{"formula": "a-In–Ga–Zn–O with cation ratio In:Ga:Zn = 2:1:3", "case": "Zn atom (neighbours O at 1.85, 1.87 and 2.10 Å; nearest metal Zn at 2.64 Å; 2.03 Å from the defect) at an O vacancy with one H 3.5 Å away (charge 0; as H on metal; the missing O was bonded to 1 Ga and 3 Zn; the metals nearest to the vacant site are Zn at 1.6 Å, Zn at 2.0 Å, Zn at 2.0 Å, Zn at 2.2 Å and Zn at 3.2 Å)", "xc": "LAK on r2SCAN geometries", "remark": "not checked against measurements; a learned potential made the glass; the isotropic part lacks core polarization; this form is never the stable one in HSE06", "zinc-67 isotropic hyperfine constant [MHz]": 31.7, "zinc-67 principal hyperfine parameter A of smallest magnitude [MHz]": 22.7, "⁶⁷Zn hyperfine tensor eigenvalue of second-largest magnitude [MHz]": 28.1, "principal value of A(⁶⁷Zn) with the largest magnitude [MHz]": 44.2}
{"formula": "am-InGaZnO4", "case": "H atom (neighbours Zn at 1.82 Å (which has 3 O), In at 1.88 Å (3 O); nearest O at 2.48 and 2.75 Å) at an O vacancy with one H 2.7 Å away (charge 0; as H on metal; the missing O was bonded to 1 In, 1 Ga and 1 Zn; the metals nearest to the vacant site are In at 2.0 Å, Zn at 2.1 Å, Zn at 2.3 Å, Zn at 3.1 Å and In at 3.2 Å)", "xc": "HSE06 on r2SCAN geometries", "remark": "a learned potential made the glass; the structure isn't a minimum in HSE06; it may ionize in a larger cell; this form is never the stable one in HSE06", "spin-up minus spin-down s-electron count in the atomic PAW sphere [electrons]": 0.041}
{"formula": "single Pd adatom on 4H-SiC(0001) with one H bonded to each top Si atom", "xc": "r2SCAN+rVV10", "remark": "this method missed its lab check on barriers", "ΔE_hop, easy direction [eV]": 0.195}
{"formula": "bilayer of BiTeBr (Te-Bi-Br from the bottom) on BiTeBr (Br-Bi-Te from the bottom) in AcB CbA stacking", "case": "stacking listed bottom to top, anions in uppercase", "xc": "rev-vdW-DF2", "remark": "not checked against measurements", "valence band maximum with respect to the top-surface vacuum level [eV]": -6.323, "conduction band minimum relative to the top vacuum level [eV]": -5.065}